DFT results

We ran PET-MAD-S 1.6+D3(BJ) (machine-learned potential) on ordered Ba$_{0.5}$Sr$_{0.5}$ZrO$_{3}$ [Amm2] and found that its ΔE vs. Pmm2 order is -4.892 meV per atom.

When ordered InP$_{0.5}$Sb$_{0.5}$ [P-4m2] (P-4m2 order with 50% unlike pairs) is calculated with LAK (remark: doubtful: it includes the strain energy of another functional's geometry), the ΔE vs. Pmm2 order is 0.045 meV per atom.

We ran PBE on AlPb$_{2}$NbO$_{6}$ [I4mm] (Amm2 order with 100% unlike pairs) and found that its ΔE vs. Pmm2 order is -8.396 meV per atom, its shear modulus (VRH average) is 86.81 GPa, its Young's modulus (Voigt–Reuss–Hill average) is 222.4 GPa, its maximum zone-centre vibrational frequency of the computational cell is 775.3 cm^-1, its isotropic Poisson ratio (VRH) is 0.281 and its aggregate compressional wave velocity V$_{P}$ is 5.804 km s⁻¹.

We ran GFN1-xTB (tight binding) on ordered In$_{0.25}$Ga$_{0.25}$Al$_{0.5}$P$_{0.75}$As$_{0.25}$ [Amm2] (Amm2 order with 100% unlike pairs) and found that its ΔE vs. Pmm2 order is 1.190 meV per atom.